DFT results

Crystal & Space group & System & Method & Remark & Result & observed \\
\hline
Ti6NbRh5 & Immm & - & r2SCAN & - & net magnetic moment 0.00 μB/atom & - \\
Zr$_{2}$Fe$_{3}$Al & P6$_{3}$/mmc, #194 & (0001) surface, slab: large & RPBE & - & adsorption energy of F by RPBE -1.654 eV & - \\
Ru2MnSn & Fm-3m & - & r2SCAN & - & net magnetic moment 0.00 μB/atom & - \\
Sr$_{2}$Ca$_{3}$Pb$_{3}$ & P6$_{3}$/mcm, #193 & - & r2SCAN & - & density 5.26 g/cm³; cohesive energy 2.93 eV/atom; states at Fermi level 0.963 per eV per atom & - \\
GeNb$_{2}$O$_{6}$ & C2/c, #15 & - & r2SCAN & - & density 5.16 g/cm³; energy above competing phases 22 meV/atom; cohesive energy 6.26 eV/atom & - \\
CrTi7F24 & P-1 & - & r2SCAN+U & the magnetic order is undecided & net magnetic moment 0.31 μB/atom & - \\
YAl3N4 & Cm & interstitial Ni & r2SCAN & with the framework broken & binding energy of one added Ni atom -1.75 eV & - \\
Tl & P63/mmc & no spin & r2SCAN+rVV10 & - & density 11.69 g/cm³; cohesive energy 2.35 eV/atom; states at Fermi level 0.393 per eV per atom & Tl (P63/mmc): cohesive energy 1.86 eV per atom (298 K); Tl (hexagonal, P63/mmc): density 11.8 g/cm³ (single crystal, 300 K) \\